- orthorhombic Pd4PtNb(100) slab [Cmmm], d_slab = 7.8 Å: r2SCAN meta-GGA mean distance to the nearest neighbour 2.647 Å, distance between the film's outermost nuclei 5.927 Å, shortest distance between two atoms 2.580 Å
- HfGeSe [P4/nmm], (100) surface, 3.7 Å film: r2SCAN meta-GGA mean distance to the nearest neighbour 2.591 Å, distance between the film's outermost nuclei 3.200 Å, shortest distance between two atoms 2.486 Å